Computed values

## CuPt-ordered GaAlAs2 in R3m, Ge incorporated on the Ga sublattice (Ge_Ga), 1 in 7
PBE+D3(BJ) results
theoretical largest eigenvalue gap in the neighborhood of the Fermi level: 0.583 eV
theoretical HOMO-LUMO energy gap ΔE_HL: 0.000 eV

## tetragonal Pb3S2Se in I4/mmm, (110) facet, 6.0 Å film
PBE0@PBE results
conduction band minimum below the vacuum level: 2.40 eV

## orthorhombic SnSiO4 in Cmmm, (010) facet, 16.1 Å film
PBEsol results
theoretical E_gap: 1.52 eV

## monoclinic C2GeSi5 in Cm
PET-OMat-S (machine-learned potential) results
E_form: 0.41 eV/atom

## TaSi2 in P3112, Hf substituting for Ta, 1 in 9
PBEsol results
substitution energy: -0.16 eV

## Ge3SSeTe in P3m1
LDA results
cell volume per atom: 21.7 Å^3/atom

## tetragonal TaNbAs2O10 in P4mm
PBE results
remark: doubtful
harmonic average of the effective mass of holes over crystal directions: 2.671 m_0

## C54 titanium disilicide in Fddd, (010) facet, 10.2 Å film
PBE results
DOS within ~0.2 eV of E_F: 0.532 states/eV per atom

## monoclinic In2Ga2Al2SbAs5 in C2
PBEsol results
energy of mixing ΔE_mix (reference states: InGaAlSb3 and InGaAlAs3, both in space group Imm2): 14.08 meV per atom

## rhombohedral CdCl2 (cadmium(II) chloride) in R-3m, two-dimensional (2D) nanosheet, 2 layers
HSE06@PBE results
conduction band minimum below the vacuum level: 3.92 eV

## cubic LiRhAl2 in Fm-3m, (110) facet, 6.4 Å film
PBEsol results
DOS within ~0.2 eV of E_F: 0.469 states/eV per atom

## Bi2BrCl5, two-dimensional (2D) nanosheet
PBEsol results
mean NN distance: 2.733 Å
distance between the outermost atomic planes: 3.263 Å
unit cell dimension a: 6.967 Å
unit-cell parameter b: 12.29 Å
average nearest-neighbor distance around Cl (CN = 2): 2.722 Å

## Cu in Fm-3m, (001) surface, 5.4 Å film
LDA results
remark: doubtful: it includes the strain energy of another functional's geometry
surface energy σ: 1.92 J m⁻²
experiment: Cu (Fm-3m): mean surface energy = 1.73 J/m²

## orthorhombic Si2CGe in Pmn2_1, (100) facet, 5.1 Å film
PET-OMat-S (machine-learned potential) results
surface energy σ: 1.19 J m⁻²

## cubic Si5Ge3 in P-43m
PBEsol results
ρ_calc: 3.552 g cm⁻³
unit cell dimension a: 5.512 Å
average nearest-neighbor distance around Si (CN = 4): 2.382 Å
average nearest-neighbor distance around Ge (CN = 4): 2.395 Å

## rhombohedral InGaZnO4 (IGZO) in R3m, Sb incorporated on the Zn sublattice (Sb_Zn), 1 in 4
PBEsol results
unit cell dimension a: 3.343 Å
unit-cell edge length c: 26.50 Å
doped-site bond distance d_avg, averaged over the 4 nearest neighbours: 2.194 Å
volume change per atom: 4.826 %

## Ca2SbCl in P3m1, (11-20) surface, 4.6 Å film
LDA results
IP: 4.41 eV

## rhombohedral HfSSe in R3m, two-dimensional (2D) nanosheet, 1 layer
SevenNet-l3i5+D3(BJ) (machine-learned potential) results
energy of cleavage: 0.41 J m⁻²

## monoclinic HfPtS4 in P2/m
PBE+D3(BJ) results
average layer spacing d_avg: 5.618 Å

## orthorhombic HfNbN2 in Pmma, neutral Nb-on-Hf antisite defect (Nb_Hf), 32-atom cell, from the pure elements
PBE results
defect formation enthalpy ΔH_f: 0.87 eV

## rhombohedral InSbTe3 in R3m
optB88-vdW results
theoretical E_gap: 0.00 eV

## hexagonal YGa2 in P6/mmm, Sn incorporated on the Ga sublattice (Sn_Ga), 12.5% Sn
PW91 results
DOS within ~0.4 eV of E_F: 0.385 states/eV per atom

## orthorhombic In2TeS in Pmn2_1, (100) facet, 8.4 Å film
PW91 results
IP: 5.35 eV

## Sc2Te3 in R-3m, sheet, 1 layer
vdW-DF-cx results
harmonic average of the effective mass of holes over crystal directions: 0.160 m_0